Calculated properties

With r²SCAN+rVV10, we obtain for orthorhombic InAg2S2Cl in Cmc21 an E_form of -0.57 eV atom⁻¹.
Calculations on monoclinic YNaP2O7 in P21 with HSE06 yield a calculated energy band gap of 7.03 eV.
With an independent-particle absorption spectrum with spin-orbit coupling (PBE, with HSE06's shift), we obtain for monoclinic RbH2IBr2 in Cm (gap: HSE06, wavelength: 589, thickness: 500) a calculated absorption onset offset E_onset − Eg including SOC of 0.07 eV, a difference in optical absorption threshold between polarizations including spin-orbit interaction of 0.13 eV, a linear absorption coefficient at a wavelength of 589 nm including spin-orbit effects of 0.00 per μm, a maximum theoretical photovoltaic efficiency of a 500 nm thick absorber layer including spin-orbit coupling of 0.0 %, a refractive index at 589 nm including spin-orbit coupling of 1.82 and a birefringence at 589 nm with SOC of 0.294.
With r²SCAN+rVV10, we obtain for monoclinic SnClF in P21/m a net magnetization of 0.00 μB per atom.
With r²SCAN, we obtain for hexagonal ZnCd6Tm2 in P6/mmm a calculated density of 9.00 g/cm3, a signed distance to the hull of all other phases (positive above) of 60 meV atom⁻¹ and a density of states at the Fermi level of 0.32 per eV per atom.
Calculations on TiSb2O6 in R3 with r²SCAN+rVV10 yield a calculated minimum vertical gap between the valence and conduction bands of 2.42 eV.
Calculations on orthorhombic CrSI in Pmmn with r²SCAN+rVV10 (remark: the magnetic order is undecided) yield a net magnetization of 1.00 μB per atom.
Calculations on hexagonal In2Rb3P3 in P-62m (element: In) with r²SCAN+rVV10 yield an electric field gradient Vzz at the In site of 28.51 10²¹ V/m², an asymmetry parameter of the electric field gradient at the indium site of 0.00, a ¹¹⁵In quadrupolar coupling constant CQ of 532.16 MHz and a highest ν_NQR of ¹¹⁵In of 88.69 MHz.
Calculations on orthorhombic TaCBr in Pmmn with r²SCAN+rVV10 yield an average volume per atom of 20.1 A^3/atom.
Calculations on TbNi2Sn in Fm-3m with r²SCAN yield an E_form of -0.45 eV atom⁻¹.
Calculations on hexagonal BN in P-6m2 with at 0 K, r²SCAN yield a largest linear electro-optic coefficient at constant strain of 4.22 pm/V, a largest n³r at constant strain of 38.0 pm/V and a clamped n³r/ε in the optimal direction (ε parallel to the applied field) of 6.31 pm/V.
With r²SCAN+rVV10, we obtain for tetragonal SrO2 in I4/mmm a calculated density of 4.83 g/cm3, a signed distance to the hull of all other phases (positive above) of -112 meV atom⁻¹ and a cohesive energy of the solid of 4.71 eV atom⁻¹. Measurements on SrO2 (I4/mmm) find a density of 4.78 g/cm³ (tetragonal, 298 K).
With GGA-PBEsol, we obtain for orthorhombic PbLu in Cmcm an average volume per atom of 26.7 A^3/atom.
With r²SCAN, we obtain for tetragonal NbFeBa2O6 in P4/mmm a calculated density of 6.41 g/cm3, a signed distance to the hull of all other phases (positive above) of 15 meV atom⁻¹ and a cohesive energy of the solid of 6.06 eV atom⁻¹.
With r²SCAN+rVV10, we obtain for rhombohedral B2TeO6 in R-3 a wavenumber of the most intense infrared band in the 770–1250 cm⁻¹ region of 1242 1/cm, an intensity of the strongest IR band in the 770–1250 cm⁻¹ region relative to the total IR intensity at all frequencies of 75 %, an IIR of the most intense line in the range 770–1250 cm⁻¹ of 6141 km/mol per formula unit and a total IR intensity per unit volume between 770 and 1250 cm⁻¹ of 62.94 km/mol per Å³.
With r²SCAN, we obtain for cubic Pb3CaF8 in Pm-3m a slope of wavenumber versus pressure for the highest mode at the Brillouin zone centre of 5.25 cm⁻¹ per GPa, a Grüneisen parameter γ of the highest Γ-point mode of 1.18, a dω/dP of the highest Raman-active mode of 5.25 cm⁻¹ per GPa, a minimum Grüneisen parameter of zone-center modes above 50 cm⁻¹ of 1.18, a bulk modulus under hydrostatic pressure of 79 GPa and a highest Γ-point phonon frequency without LO–TO splitting of 351 1/cm.
With phonons alone in PBEsol, at 300 K, we obtain for rhombohedral TiInS2 in R-3m an electron mean free path at 300 K of 3.7 nm.
With r²SCAN, we obtain for Nd3Gd(BO3)4 in P1 a calculated density of 5.76 g/cm3 and a signed distance to the hull of all other phases (positive above) of 12 meV atom⁻¹.
With r²SCAN, we obtain for orthorhombic K2TeSe2 in Imm2 a calculated density of 3.81 g/cm3, a signed distance to the hull of all other phases (positive above) of 21 meV atom⁻¹ and a cohesive energy of the solid of 2.76 eV atom⁻¹.
With r²SCAN, we obtain for RbSc2NTe2 in P4/mmm an E_form of -1.53 eV atom⁻¹.
With r²SCAN, we obtain for KTaB2O6 in Pna21 an ε∞ of 3.15.
With RPBE against the same mixture, we obtain for tetragonal Be12Pd in I4/mmm (compare: mixture) a RPBE energy relative to the mixture of competing phases of 78 meV atom⁻¹.
With r²SCAN, we obtain for monoclinic SnIn2ZnN4 in Pc a largest eigenvalue of κ_lat (r2SCAN, phonon BTE, T = 300 K) of 49.82 W/mK, a cutoff MFP giving half of the total lattice thermal conductivity at 300 K by the BTE with the r2SCAN meta-GGA of 231.3 nm, a lattice contribution to the thermal conductivity at 300 K (directional average, single isotope per element, r2SCAN + BTE) of 49.47 W/mK and a 4ph scattering rate Γ_4ph normalised by the total rate for heat-carrying modes at 300 K (BTE with r2SCAN force constants) of 6 %.
With r²SCAN, we obtain for tetragonal Ag2Pd in I4/mmm an average volume per atom of 16.4 A^3/atom.